{"formula": "Fm-3m TiN(100) on F-43m DyNiSb(100)", "xc": "r²SCAN+rVV10", "shortest distance across [Å]": 1.87, "interface dipole [eV]": -0.824}
{"formula": "TiO2(100) [P4_2/mnm] with a NiSi(001) overlayer", "xc": "r²SCAN+rVV10", "shortest distance across [Å]": 1.67, "interface dipole [eV]": -0.816}
{"formula": "TiO2(100) [P4_2/mnm] with a NdSb(100) overlayer", "xc": "r²SCAN+rVV10", "shortest distance across [Å]": 2.35, "interface dipole [eV]": -1.51}
{"formula": "AgGaS2(110) with an Al(100) overlayer, coincidence cell 4", "xc": "r²SCAN+rVV10", "shortest distance across [Å]": 2.32, "interface dipole [eV]": -0.541}